DFT results

Crystal & Symmetry & Case & Theory & Remark & Work function [eV] & experiment \\
\hline
fcc La & Fm$\bar{3}$m & (001) surface plane, 7.7 Å film & r2SCAN & - & 2.73 & La (phase not stated): work function 3.3 eV (thermionic) \\
Hf$_{3}$Se$_{5}$S & - & As-on-S substitution (AsS) in a sheet, 1 in 4 & LDA & doubtful & 6.04 & - \\